Calculated properties

We ran rev-vdW-DF2//r2SCAN+rVV10 on the reaction O-H* + NbCl5 → O-NbCl4* + HCl (first ligand exchange) on hydroxylated monoclinic HfO2(-111), with 2.3 terminal OH and 2.3 bridging OH per nm² (1.31 nm² cell) (remark: r2SCAN+rVV10 missed its lab check on barriers; other bonds change too; the saddle covers only part of the step) and found that its activation barrier (from the adsorbed state) is 0.82 eV, its transition-state energy (relative to the separated reactants) is -1.82 eV and its reverse barrier (from an intermediate) is 0.33 eV.
We ran rev-vdW-DF2//r2SCAN+rVV10 on the ligand transfer F* + Zn(CH3)2 → CH3* + ZnF(CH3), which hands CH3 to a top In atom (originally bonded to 3 O and 3 F) on fluorinated (111)-oriented slab of bixbyite In₂O₃ with 3.4 × 10¹⁴ fluorine atoms per cm² (1.78 nm² cell) (remark: r2SCAN+rVV10 missed its lab check on barriers; a higher saddle may lie on the way; the barrier may be largely the molecule's release from another site; the reagent may bind far more strongly at the surface's O) and found that its activation barrier (from the adsorbed state) is 1.01 eV and its overall barrier (largest rise from any state to a later one, desorption included) is 1.32 eV.
We ran HSE06-D3(BJ)//r2SCAN+rVV10 with a ωB97M-V cluster correction on the etch step (*Ge)3GeBr + HBr(g) → (*Ge)2GeBr2 + *GeH (HBr breaking the Ge-Ge back bond) on Ge(111), with one H on each top Ge atom (1.25 nm² cell) (remark: r2SCAN+rVV10 missed its lab check on barriers) and found that its activation barrier (from the adsorbed state) is 2.15 eV, its transition-state energy (relative to the separated reactants) is 1.92 eV and its reverse barrier is 1.46 eV.
When the reaction O-Cu(acac)* + H2 → O-CuH* + Hacac (co-reactant's ligand exchange; following O-H* + Cu(acac)2 → O-Cu(acac)* + Hacac; the grafted Cu is bonded to one O of the surface) on α-cristobalite SiO₂(101) surface with a single-silanol density of 4.9 nm⁻² (1.63 nm² cell) is calculated with ωB97M-V//r2SCAN+rVV10 with a CCSD(T) cluster correction (remark: r2SCAN+rVV10 missed its lab check on barriers), the activation barrier (from the adsorbed state) is 1.33 eV and the transition-state energy (relative to the separated reactants) is 1.18 eV.
We ran ωB97M-V//r2SCAN+rVV10 on the reaction Cl* + H* → HCl(g) (recombinative desorption) at two top atoms that face each other across a trough (In-Cl and P-H) on otherwise clean (110)-oriented InP surface (1.47 nm² cell) (remark: r2SCAN+rVV10 missed its lab check on barriers; the saddle may be that of another motion) and found that its activation barrier is 1.02 eV, its reverse barrier (from the adsorbed products) is 0.01 eV and its overall barrier (largest rise from any state to a later one, desorption included) is 1.39 eV.
When the ligand transfer F* + AlCl(CH3)2 → CH3* + AlFCl(CH3), which hands CH3 to a top In atom (originally bonded to 6 F; already with 2 CH3 in place of as many F) on InF₃ surface with (01-12) orientation (1.17 nm² cell) is calculated with rev-vdW-DF2//r2SCAN+rVV10 (remark: r2SCAN+rVV10 missed its lab check on barriers; a higher saddle may lie on the way; a lower path may exist; other bonds change too; the barrier may be largely the molecule's release from another site), the activation barrier (from the adsorbed state) is 1.72 eV, the transition-state energy (relative to the separated reactants) is -0.60 eV, the reverse barrier (from the adsorbed products) is 2.17 eV and the overall barrier (largest rise from any state to a later one, desorption included) is 2.53 eV.
When the etch step (*N)3Si(OH) + H2O(g) + H2O(g) → (*N)2Si(OH)2 + *NH + H2O(g) (H2O breaking the Si-N back bond, with a second H2O as the proton's relay) on amorphous Si₃N₄ functionalized with NH₂ (4.3/nm²) and NH (4.3/nm²) (at the Si that starts bonded to O at 1.65, N at 1.73, N at 1.78 and N at 1.79 Å, whose 1.78 Å bond breaks, 1.16 nm² cell) is calculated with rev-vdW-DF2//r2SCAN+rVV10 (remark: r2SCAN+rVV10 missed its lab check on barriers; a higher saddle may lie on the way; its edge-sharing tetrahedra may be unusually reactive; one patch of a glass that a learned potential made; one site of one small amorphous model; the surface is metastable, as it has a lower form), the activation barrier (from the adsorbed state) is 1.59 eV, the transition-state energy (relative to the separated reactants) is 0.21 eV and the reverse barrier (from the adsorbed products) is 0.71 eV.
When the reaction Si-H + NH3 → Si-NH2 + H2 of one molecule with one Si-H bond in a-Si:H with 10 at.% H (H₁₂Si₁₀₈ model) (at one 1.5 Å bond picked as typical, with the attacked Si bonded to H at 1.50, Si at 2.35, Si at 2.36 and Si at 2.36 Å, and the leaving H to 1 Si) is calculated with rev-vdW-DF2 on r2SCAN+rVV10 geometries (remark: barely checked against measurements; a learned potential made the glass; probably about 0.2 eV too low, to judge by coupled cluster on molecules; the highest of 2 saddles), the activation barrier (from the molecule's lowest state beside the bond) is 0.34 eV.
We ran ωB97M-V//r2SCAN+rVV10 on the reaction O-H* + Mn(EtCp)2 → O-Mn(EtCp)* + EtCpH (first ligand exchange) on hydroxylated α-Al₂O₃ substrate, (0001) face, bridging OH site density 15.3 nm⁻² (1.37 nm² cell) (remark: r2SCAN+rVV10 missed its lab check on barriers; crowded by its periodic images) and found that its activation barrier (from the adsorbed state) is 1.18 eV, its reverse barrier (from the adsorbed products) is 1.32 eV and its overall barrier (largest rise from any state to a later one, desorption included) is 1.18 eV.
We ran HSE06-D3(BJ)//r2SCAN+rVV10 on the reaction SiH3* + H* → SiH4(g) (recombinative desorption) at two neighbouring top atoms (Ga-SiH3 and Ga-H) on otherwise H-covered GaN(0001) (H on three top atoms in four, 1.05 nm² cell) (remark: r2SCAN+rVV10 missed its lab check on barriers; a higher saddle may lie on the way; the saddle covers only a later part of the step; the surface rearranged as it relaxed) and found that its activation barrier is 2.51 eV and its overall barrier (largest rise from any state to a later one, desorption included) is 2.85 eV.
We ran HSE06-D3(BJ)//r2SCAN+rVV10 on the etch step CHF3(g) → CHF2 (on 1 S) + F (on 1 Zn) (CHF3 breaking its C-F bond) on bare ZnS(110) (zinc-blende phase) (1.22 nm² cell) (remark: not checked against measurements) and found that its activation barrier (from the adsorbed state) is 1.88 eV, its transition-state energy (relative to the separated reactants) is 1.59 eV, its reverse barrier is 1.10 eV and its overall barrier (largest rise from any state to a later one) is 1.88 eV.
When the reaction C2H5* + H* → C2H6(g) (recombinative desorption) at two bonded surface atoms (Ga-C2H5 and As-H) on otherwise clean (110)-oriented GaAs surface (1.35 nm² cell) is calculated with rev-vdW-DF2//r2SCAN+rVV10 (remark: r2SCAN+rVV10 missed its lab check on barriers; a higher saddle may lie on the way), the activation barrier is 1.39 eV and the reverse barrier (from the adsorbed products) is 1.86 eV.